ZrAl3-type Pd$_3$Tl (I4/mmm, No. 139), neutral H in an interstitial position, 32-atom cell; r2SCAN+D3(BJ)-ATM; density of states within about 0.4 eV of the Fermi energy: 0.326 states/eV per atom
PtAs (P6$_3$/mmc, No. 194); GGA-PBE; density of states within about 0.4 eV of the Fermi energy: 0.486 states/eV per atom
Si$_5$C$_3$Ge$_2$ (P3m1, No. 156); GFN1-xTB (tight binding) (remark: doubtful: it relaxed to a cell whose proportions differ from the given one's by over 8%); density of states within about 0.4 eV of the Fermi energy: 0.097 states/eV per atom
NiAs-type NiS; RPBE; density of states within about 0.4 eV of the Fermi energy: 0.820 states/eV per atom
Ru$_3$Rh (Pm-3m, No. 221); GGA-PBEsol; density of states within about 0.4 eV of the Fermi energy: 1.018 states/eV per atom; polycrystalline shear modulus in the Voigt-Reuss-Hill approximation: 220.1 GPa; E$_{VRH}$: 541.5 GPa; highest zone-center phonon frequency of the computed cell: 181.9 cm⁻¹; Poisson's ratio (Voigt–Reuss–Hill average): 0.230; isotropic aggregate V$_P$: 7.058 km/s
Hf$_3$Si$_3$P$_8$ (Imm2, No. 44), Hf-site Ta (site 1 of 2), 1 in 6; GGA-PBEsol; density of states within about 0.4 eV of the Fermi energy: 0.355 states/eV per atom
TiTaMo$_2$Si$_8$ (C222, No. 21); WC; density of states within about 0.4 eV of the Fermi energy: 0.371 states/eV per atom
TaNbP$_2$ (Cm, No. 8), neutral P vacancy (site 6 of 6), 36-atom cell; GGA-PBEsol; density of states within about 0.4 eV of the Fermi energy: 0.311 states/eV per atom
Hf$_2$NbCN$_2$ (Pmm2, No. 25); r²SCAN; density of states within about 0.4 eV of the Fermi energy: 0.281 states/eV per atom
IrCoPd$_2$As$_2$ (Pmn2$_1$, No. 31), Pd-site Ni (13-fold site), 25% Ni; GGA-PBEsol; density of states within about 0.4 eV of the Fermi energy: 0.481 states/eV per atom
PdCrO$_2$ delafossite, neutral Pd vacancy, 28-atom cell; GGA-PBE (remark: not the ground state); density of states within about 0.4 eV of the Fermi energy: 0.467 states/eV per atom; spin polarization around the Fermi energy: 45.61 %; total spin magnetic moment of the cell: 19.25 Bohr magnetons; maximum site-projected spin moment: 2.742 Bohr magnetons
Ti$_4$AlC$_2$Sb (P-6m2, No. 187), Al-site Ga, 1 in 4; GGA-PBEsol; density of states within about 0.4 eV of the Fermi energy: 0.501 states/eV per atom
HfMoN$_2$ (P-6m2, No. 187), neutral N vacancy, 36-atom cell; r²SCAN; density of states within about 0.4 eV of the Fermi energy: 0.417 states/eV per atom
TaS$_2$, freestanding sheet; BLYP (remark: doubtful); density of states within about 0.4 eV of the Fermi energy: 0.658 states/eV per atom
RuCoNiPdSi$_8$ (R3m, No. 160); GGA-PBEsol; density of states within about 0.4 eV of the Fermi energy: 0.294 states/eV per atom
Zr$_2$CSi (Pmc2$_1$, No. 26); optB88-vdW; density of states within about 0.4 eV of the Fermi energy: 0.317 states/eV per atom
Zr$_2$TiPtSi$_4$ (Pm, No. 6); GGA-PBE (remark: doubtful: the average over energy may be far from the value at the Fermi level itself, and can even change the other way); density of states within about 0.4 eV of the Fermi energy: 0.529 states/eV per atom
ScTaPb$_4$ (F222, No. 22); r²SCAN; density of states within about 0.4 eV of the Fermi energy: 0.534 states/eV per atom
AgHf$_2$Sb$_3$ (P-4m2, No. 115), Hf-site Nb, 1 in 8; r²SCAN; density of states within about 0.4 eV of the Fermi energy: 0.447 states/eV per atom
HfTiGe$_2$Si$_2$ (F222, No. 22), Ti-site Sc, 16.7% Sc; GGA-PBE; density of states within about 0.4 eV of the Fermi energy: 0.362 states/eV per atom
CuAlSnO$_4$ (Imma, No. 74); r2SCAN+D3(BJ) (remark: doubtful); density of states within about 0.4 eV of the Fermi energy: 0.176 states/eV per atom; spin polarization around the Fermi energy: -36.83 %
W$_2$MoN$_3$ (Amm2, No. 38), N-site P (next to 4 Mo and 2 W), under +1% of biaxial strain in the (001) plane ({10-10} on the underlying hexagonal axes), 16.7% P; TPSS; density of states within about 0.4 eV of the Fermi energy: 0.511 states/eV per atom
Mn$_2$AgAl (P4/mmm, No. 123), Mn-site Cu, 25% Cu; revTPSS (remark: not the ground state); density of states within about 0.4 eV of the Fermi energy: 0.647 states/eV per atom; spin polarization around the Fermi energy: -43.42 %; total spin magnetic moment of the cell: 9.068 Bohr magnetons; maximum site-projected spin moment: 3.315 Bohr magnetons
Sn$_3$Ge$_8$C (Pm, No. 6); vdW-DF-C09; density of states within about 0.4 eV of the Fermi energy: 0.136 states/eV per atom
TaMoTe$_4$ (P-6m2, No. 187), neutral Ta vacancy, 24-atom cell; optB88-vdW; density of states within about 0.4 eV of the Fermi energy: 0.297 states/eV per atom
AgAl$_6$ (C2/m, No. 12), neutral Ag-on-Al antisite defect (next to 2 Ag and 10 Al), 28-atom cell; GGA-PBE; density of states within about 0.4 eV of the Fermi energy: 0.410 states/eV per atom
C15 RbBi$_2$, Rb-site K, 1 in 8; r²SCAN (remark: doubtful); density of states within about 0.4 eV of the Fermi energy: 0.404 states/eV per atom
Ti2NbTa2C5 (C2/m), neutral Ti vacancy, 30-atom cell; r²SCAN; density of states within about 0.4 eV of the Fermi energy: 0.238 states/eV per atom
ZrCuSi$_2$ (P4/nmm, No. 129), neutral Zr self-interstitial, 32-atom cell; r²SCAN; density of states within about 0.4 eV of the Fermi energy: 0.254 states/eV per atom
NaCl-type YAs, As-site Ge, 1 in 16; GGA-PBEsol; density of states within about 0.4 eV of the Fermi energy: 0.221 states/eV per atom
WMoRu$_6$ (P-6m2, No. 187), Ru-site Ag (site 1 of 2), 5.56% Ag; rVV10; density of states within about 0.4 eV of the Fermi energy: 0.908 states/eV per atom
Pt, neutral B in an interstitial position, 27-atom cell; GGA-PBE (remark: doubtful); density of states within about 0.4 eV of the Fermi energy: 1.402 states/eV per atom